{"compound": "the reaction BHCl* → BCl* + H* on Mo(110)", "method": "rev-vdW-DF2", "B-H distance in the transition state (breaking bond) [Å]": 1.70, "magnitude of the transition state's imaginary frequency (rigid slab) [cm-1]": 600, "net Bader charge on the adsorbate in the transition state [e]": -0.81, "zero-point correction to the forward barrier [eV]": -0.08}